First-principles data

r2SCAN predicts that monoclinic Ag1 Ir2 Mo2 Pt1 W2 (space group #6) (2 + 2 superlattice) has a mean distance from Mo to its 12 nearest neighbours of 2.780 Å and a mean distance from W to its 12 nearest neighbours of 2.780 Å.